An O atom (bonded to 2 In and 1 Ga at 1.87 to 2.21 Å) in amorphous InGaZnO_x (In/Ga/Zn molar ratio 3/1/1) (defect-free, melt-quenched sample 6) was studied in LAK on r2SCAN geometries (remark: such values missed their lab check; a learned potential made the glass), where its nuclear quadrupole coupling constant C_Q of ¹⁷O equals 3.36 MHz.
Within LAK on r2SCAN geometries, an O atom (bonded to 1 Ga and 2 Zn; 3.25 Å from the defect) at an O vacancy (charge +2; the missing O was bonded to 3 Ga; nearest metals Ga at 1.8 Å, Ga at 1.8 Å, Ga at 2.3 Å, Zn at 3.3 Å and Zn at 3.4 Å) in a-Ga-Zn-O (cation ratio Ga:Zn = 1:1) (remark: such values missed their lab check; a learned potential made the glass; includes a lasting rearrangement of the glass) is found to have a nuclear quadrupole coupling constant C_Q of ¹⁷O of 5.04 MHz.
Within LAK on r2SCAN geometries, an O atom (bonded to 2 In and 2 Ga; 3.59 Å from the defect) at an O vacancy (charge 0; the missing O was bonded to 1 In and 2 Ga; nearest metals In at 1.7 Å, Ga at 1.8 Å, Ga at 2.6 Å, Ga at 3.1 Å and In at 3.8 Å) in amorphous In-Ga-Zn oxide (In:Ga:Zn = 3:2:1) (remark: such values missed their lab check; a learned potential made the glass) is found to have a nuclear quadrupole coupling constant C_Q of ¹⁷O of 2.22 MHz.
Within LAK on r2SCAN geometries, an O atom (bonded to 1 Ga and 3 Zn; 3.18 Å from the defect) at an O vacancy holding one H (charge -1; as H on metal; the missing O was bonded to 1 Ga and 3 Zn; nearest metals Zn at 1.9 Å, Zn at 2.0 Å, Ga at 2.1 Å, Zn at 2.7 Å and Ga at 2.8 Å) in amorphous InGaZnO_x (In/Ga/Zn molar ratio 1/3/6) (remark: such values missed their lab check; a learned potential made the glass; metals trap two of the electrons, and in HSE06 such forms are almost never as stable as charge +1; the sign means little, as η is near 1) is found to have a nuclear quadrupole coupling constant C_Q of ¹⁷O of 2.41 MHz.